At the r²SCAN level, Pd2AsSe3 (C2/m) shows a N(EF) of 0.36 per eV per atom.
According to r²SCAN, Cs2PdPoO6 (P-3m1) has a valence-band separation Ev1 − Ev2 of 0.00 eV.
According to r²SCAN, LaIrGeSi (Cmcm) has a plasma frequency ωp of 4.59 eV, a root-mean-square Fermi velocity of 6.03 ×10⁵ m/s, a product of resistivity and mean free path of 14.8 ×10⁻¹⁶ Ω m², a minimum unscreened plasma frequency of 2.71 eV, a max. plasma freq. of 5.49 eV and a best-axis ρλ of 10.4 ×10⁻¹⁶ Ω m².
According to r²SCAN, Hf3FePt12 (P4/mmm) has a N(EF) of 0.29 per eV per atom.
According to r²SCAN, calcium ruthenium trioxide (R-3) has a pressure derivative of the band gap of -4.1 meV/GPa, a calculated dE_g/d ln V of 0.59 eV, a calculated hydrostatic deformation potential of the lowest direct gap (dE/d ln V) of 0.55 eV, a normalized volume derivative of the magnetic moment, (V/M)(dM/dV) of 0.38 and a bulk modulus under hydrostatic loading of 142 GPa.
According to HSE06, BaSi2As2 (P42mc) has a calculated electronic band gap of 0.80 eV.
At the r²SCAN level, ordered Sr1.5Ca1.5Ag2 (Amm2) shows a K0 of 29 GPa.
At the r²SCAN+rVV10 level, magnesium thiochromite (P-3m1) shows a Cr–S nearest-neighbor distance of 2.35 angstrom and a Mg–S nearest-neighbor distance of 2.55 angstrom.
At the r²SCAN level, Ni2Pt5Cu2 (C2/m) shows a ΔHf of -0.09 eV atom⁻¹.
At the HSE06 level, C10H14S2 (C2/c) shows a calculated direct gap Eg^dir of 4.18 eV and a calculated band gap including spin-orbit coupling of 4.18 eV.
At the r²SCAN level, Pd4CuAl3 (P4/mmm) shows a Pd–Al nearest-neighbor distance of 2.57 angstrom and a Pd–Cu nearest-neighbor distance of 2.63 angstrom.
According to r²SCAN, Hf5SnSb2 (I4/mcm) has an avg. Im ε_inter for λ from 800 to 2500 nm of 35.